{"compound": "Sc4Pd2AuIn", "space_group": "R-3m", "method": "r²SCAN", "resistivity times mean free path along worst axis [×10⁻¹⁶ Ω m²]": 14.6}